First-principles data

1. ZnPtF5 (C2/c): HSE06 calculated band gap Eg 2.9 eV
2. Pd6InSb (P4/mmm): r²SCAN calculated band gap Eg 0.0 eV
3. Pd2NiSn (P4/mmm): HSE06 calculated band gap Eg 0.0 eV
4. SnIn2Ca3 (Cmmm, orthorhombic): r²SCAN calculated band gap Eg 0.0 eV